First-principles data

| Compound | Symmetry | System | Method | Result |
|---|---|---|---|---|
| BaSrAgBi | F-43m | - | hybrid DFT (HSE06) | enthalpy of formation -0.73 eV per atom |
| rhombohedral SrB<sub>2</sub>PbSe<sub>6</sub> | R-3 | - | MACE-MPA-0 (machine-learned potential) | average volume per atom 28.5 Å^3/atom |
| C6H4F8N2O6 | P-1 | -1.5% uniaxial strain along [100] | PBE0 | calculated minimum vertical band gap 7.197 eV |
| rhombohedral SnP | R-3m | - | rev-vdW-DF2 | compression modulus 37 GPa |